InGaZnO4 in a low-density amorphous state at 5.24 g/cm³, O atom (bonded to 1 In, 2 Ga and 1 Zn; to 1 In, 1 Ga and 2 Zn without the defect; 3.51 Å from the defect) at interstitial H (charge -1; as a hydroxyl; nearest metals In at 2.6 Å, Zn at 2.6 Å, Ga at 3.0 Å, Ga at 3.0 Å and Ga at 3.1 Å); LAK on r²SCAN geometries (remark: such values missed their lab check; a learned potential made the glass; metals trap two of the electrons, and in HSE06 such forms are almost never as stable as charge +1); NQCC C_Q for ¹⁷O: -2.30 MHz